1. platinum dialuminide, (110) thin film, about 8 Å thick, with indium in place of the outermost aluminum: r2SCAN D(E) averaged from about 0.2 eV below to about 0.2 eV above EF 0.433 states/eV per atom
2. orthorhombic Nb₂AsP (010) in Imm2, film thickness 5.1 Å: PBEsol D(E) averaged from about 0.2 eV below to about 0.2 eV above EF 0.906 states/eV per atom